BLYP gives the (100) surface of matlockite-type BaFI in P4/nmm (11.5 Å film) a valence band maximum below the vacuum level of 4.89 eV.